- chalcopyrite silver gallium disulfide (space group I$\bar{4}$2d): r2SCAN+rVV10 with independent particles and HSE06's gap, where absorption reaches 1 per μm photon energy at which the absorption coefficient reaches 1 μm⁻¹ 2.43 eV
- calcite-type iron(III) borate, gap: own, wavelength: 1150, thickness: 200: r2SCAN+U with independent particles and r2SCAN+U's gap, where absorption reaches 1 per μm photon energy at which the absorption coefficient reaches 1 μm⁻¹ 2.71 eV
- Cd$_{3}$Te$_{2}$S (space group P3m1): r2SCAN with independent particles and HSE06's gap, where absorption reaches 1 per μm photon energy at which the absorption coefficient reaches 1 μm⁻¹ 1.14 eV
- Be5Te3Se2 (space group I-4m2): r2SCAN with independent particles and HSE06's gap, where absorption reaches 1 per μm (remark: 1.29 eV above the gap) photon energy at which the absorption coefficient reaches 1 μm⁻¹ 3.93 eV
- InSiS$_{3}$ (space group P1): r2SCAN+rVV10 with independent particles and HSE06's gap, where absorption reaches 1 per μm (remark: by direct transitions alone, 0.07 eV above the indirect gap) photon energy at which the absorption coefficient reaches 1 μm⁻¹ 3.60 eV
- Cd$_{2}$Sn$_{2}$AsP$_{3}$ (space group C2): r2SCAN with independent particles and HSE06's gap, where absorption reaches 1 per μm photon energy at which the absorption coefficient reaches 1 μm⁻¹ 1.10 eV
- La$_{3}$BiO$_{6}$ (space group R$\bar{3}$), gap: HSE06, wavelength: 589, thickness: 500: r2SCAN with independent particles and HSE06's gap, where absorption reaches 1 per μm (remark: by direct transitions alone, 0.16 eV above the indirect gap) photon energy at which the absorption coefficient reaches 1 μm⁻¹ 4.03 eV
- ditantalum pentoxide (space group Pmmn): r2SCAN with independent particles and HSE06's gap, where absorption reaches 1 per μm (remark: by direct transitions alone, 0.93 eV above the indirect gap) photon energy at which the absorption coefficient reaches 1 μm⁻¹ 4.78 eV
- CdAlSbTe (space group R3m): r2SCAN with independent particles and HSE06's gap, where absorption reaches 1 per μm photon energy at which the absorption coefficient reaches 1 μm⁻¹ 2.10 eV
- ordered Ge$_{0.25}$Si$_{0.75}$ (space group P$\bar{4}$m2): an independent-particle absorption spectrum (r2SCAN, shifted to G0W0's gap) (remark: by direct transitions alone, 1.87 eV above the indirect gap) photon energy at which the absorption coefficient reaches 1 μm⁻¹ 2.94 eV
- Cs2Mg3Te4 (space group Ibam): r2SCAN+rVV10 with independent particles and HSE06's gap, where absorption reaches 1 per μm (remark: 0.40 eV above the gap) photon energy at which the absorption coefficient reaches 1 μm⁻¹ 3.80 eV
- Tl3F5 (space group Pnma), gap: G0W0, wavelength: 589, thickness: 500: r2SCAN with independent particles and G0W0's gap, where absorption reaches 1 per μm (remark: 0.34 eV above the gap) photon energy at which the absorption coefficient reaches 1 μm⁻¹ 5.03 eV